Computed values

Compound, Space group, System, Method, Remark, Result
am-Al2O3 with a surface OH concentration of 7.2 per nm², -, "C atom (bonded to 3 H and C; one of 4 alike) of intact adsorbed Hf(OEt)4, surface concentration Γ = 0.45 nm⁻²", HSE06 ΔSCF on r2SCAN+rVV10 geometries, "its lab check passed, but had no case like this; one small patch, and a learned potential made the glass; the surface is metastable, as it has a lower form; a bond of the surface opens", "C 1s binding energy (referenced to the vacuum level of the adsorbate-free surface, calibrated to one measured line) 289.72 eV"
gas-phase formation of Al(C2H5)F2 and C2H6 from Al(C2H5)2F and HF by protonolysis, -, -, ωB97M-V//ωB97X-D3(BJ), this method missed its lab check on activation energies, ΔH‡(298 K) relative to separated reactants on the singlet surface -26.5 kJ mol⁻¹
amorphous In-Ga-O with In:Ga = 1:5, -, "O atom (bonded to 2 In and 1 Ga; 3.28 Å from the defect) at an O vacancy (charge 0; the missing O was bonded to 1 In and 2 Ga; nearest metals Ga at 1.3 Å, Ga at 1.8 Å, In at 2.4 Å, Ga at 3.3 Å and Ga at 3.6 Å)", DFT (r2SCAN), such values missed their lab check; a learned potential made the glass, NQCC C_Q for ¹⁷O 4.51 MHz; quadrupolar asymmetry 0.60
wurtzite aluminium nitride, P63mc, "gold on the aluminum site, charge state 0, 2 unpaired spins, defect concentration 1e20 cm⁻³, isotropic average", PBEsol (partly with r2SCAN force constants) + T-matrix and Boltzmann transport, "the same calculation in r2SCAN missed its lab check; leaves out scattering by the defect's spin or reorientation; rough, as its electronic state depends on the k-points; sensitive to a small gap between the defect's levels", lattice thermal conductivity κL at 200 K 89.2 W/m·K; lattice thermal conductivity κL at 400 K 69.9 W/m·K; lattice thermal conductivity κL at 600 K 54.9 W/m·K
Ta4N3, I4/mmm, "diffusion of interstitial iridium, vacancy-ordered B1 superstructure", RPBE on r2SCAN geometries, not checked against measurements, "in-plane migration barrier, (001) plane 3.07 eV; upper bound on the migration barrier for three-dimensional diffusion 4.52 eV; solution energy at the highest saddle point, relative to bulk Ir 8.07 eV"
GaSb (F-43m) with Sn on 1.56% of the Ga sites (2.7×10²⁰ cm⁻³), -, "periodic array of neutral dopants, at the undoped r2SCAN+rVV10 lattice, no spin-orbit coupling", DFT (r2SCAN), not checked against measurements; the sampled k-points may miss some valleys, Fermi energy measured from the bottom of the conduction band in the dopant-free host with as many added electrons and a uniform neutralizing background 0.422 eV
"AlN with dual cation substitution by Mg (16.7%) and Hf (16.7%) in the layered-hexagonal (h-BN-type) phase, layers held planar", -, "film constrained in plane to the (0001) net of the wurtzite phase, equibiaxial strain -1%, alloy modeled by one Al32Mg8Hf8N48 SQS", r2SCAN+rVV10, -, "Q_Bader(Al), mean 2.52 e; Q_Bader(Mg), mean 1.70 e; Q_Bader(Hf), mean 2.31 e; Q_Bader(N), mean -2.35 e"
the first intermediate in the aqueous cleavage of the Sn-O bond of Sn(OH)-OSnOH (a cluster model of SnO) by H2O2 (keeping its O-O bond), -, "3 further explicit waters, etchant at 1 mol/L, a path on which the metal first binds the new group; at this point: with the bond whole and a new group other than water on the metal", ωB97M-V/SMD//B3LYP-D4, -, bond order (Wiberg) of the Sn–O linkage to the departing fragment 0.45; IAO atomic charge at the Sn centre 1.08 e; IAO partial charge of the leaving oxygen atom -0.87 e
splitting of adsorbed CH into adsorbed carbon and hydrogen atoms on the rhodium (211) surface already carrying 5.6 carbon atoms per square nanometer, -, surface cell area 1.07 nm², optB88-vdW//rev-vdW-DF2, not checked against measurements; the layer rearranges into a lower form than its reference; the layer has a lower arrangement that the search missed, reaction energy for separately adsorbed reactants and products 0.51 eV
bare (0001)-oriented Ru, -, "band of the bend of CH bonded to two C and Ru (mixed with the rock of CH3 bonded to C; the 3rd highest in wavenumber of 4 such; 2 modes per cell) at the reacting site after the step Cu(acac)2 → Cu(acac)* + acac*, cell area 1.0 nm²", r2SCAN+rVV10, such values missed their lab check in r2SCAN+rVV10; the product may have lower forms, lowest harmonic frequency in the band 910 cm-1; ω_harm (highest mode of the band) 936 cm-1
rutile tin(IV) oxide, P42/mnm, "osmium on the tin site, charge +1, spin 3/2, about D2h symmetry, nucleus: Sn with 6 O at 2.05 to 2.13 Å, 3.74 Å from the atom with the most spin, mean of 4 alike", r2SCAN on HSE06 geometries, the isotropic part lacks core polarization, isotropic ¹¹⁹Sn hyperfine coupling constant A_iso -22.7 MHz; ¹¹⁹Sn dipolar hyperfine coupling T (A∥ = a_iso + 2T) -1.56 MHz
Mo_Ti at the (113) twin boundary in C54 TiSi2, -, "solute coverage of one atom per 0.72 nm², a < b < c setting", RPBE, not checked against measurements; the fracture surfaces are metastable, "Δ(2γ_int) per solute atom in the Rice-Wang model, solute at its most stable site on either fracture surface (negative = embrittling) -0.04 eV"
carborundum, F-43m, fully relaxed (110)[001] shear deformation, DFT (r2SCAN), -, ΔV/V0 at shear strain γ = 21% 2.8 %; ΔV/V0 at shear strain γ = 24.5% 4.4 %; ΔV/V0 at shear strain γ = 25.7% 5.5 %; ΔV/V0 at shear strain γ = 26.2% 5.9 %; ΔV/V0 at shear strain γ = 27.1% 6.9 %; ΔV/V0 at shear strain γ = 28% 8.7 %
C interstitial near the 4H-SiC(11-20)/nitrided SiO2 interface, -, "0.9 Å into the 4H-SiC from interface 2, bonded to 1 O at charge +2, bonded to 1 N + 3 Si at charge -2", hybrid DFT (HSE06), one site in one model; this method missed its lab check, "isotropic part of the 14N hyperfine tensor at the atom with the largest spin, charge state +1 21.8 MHz"
product complex of the gas-phase ligand exchange AlH(C2H5)2 + AlH3 → AlH2(C2H5) + AlH2(C2H5), -, singlet spin state, ωB97M-V//ωB97X-D3(BJ), not checked against measurements, "H(298 K) − ΣH(free reactants, 298 K) -142.3 kJ mol⁻¹"
supported Mg_5 cluster on a single layer of MoSe2, -, "most stable structure located, not reacted with the substrate", DFT (PBEsol), "the same calculation in r2SCAN+rVV10 missed its lab check; a larger cell may hold a lower, longer shape", "single-atom removal energy, referenced to an isolated adatom on the surface 0.70 eV"